Formula  Space group  Functional  Result
AuAg$_{3}$Pd$_{2}$  Cmmm  r2SCAN meta-GGA  plasma frequency 6.15 eV; rms Fermi velocity ⟨v_F²⟩^(1/2) 8.98 ×10⁵ m/s; resistivity–mean free path product (ρλ) 12.4 ×10⁻¹⁶ Ω m²; lowest plasma frequency ω$_{p}$ 5.41 eV; Drude plasma energy (maximum over directions) 6.65 eV; product of resistivity and electron mean free path along the most favourable axis 11.1 ×10⁻¹⁶ Ω m²
Ga$_{3}$Cu  Immm  r2SCAN meta-GGA  compression modulus 79 GPa
LaNiO3  R-3c  r2SCAN+U  net magnetization 0.20 T; electron spin polarisation at ε$_{F}$ 100 %
C11H16N2O3  P-1  r2SCAN+rVV10  electron DOS mass m$_{de}$ 21 m_0; effective DOS N$_{c}$ (T = 300 K) 2.3e+21 per cm³; energy separation between the two lowest conduction bands 0.00 eV; effective mass of a hole (m*$_{h}$) 3.8 m_0; effective hole mass for density of states calculations 7.3 m_0; effective density of states for holes at T = 300 K 5e+20 per cm³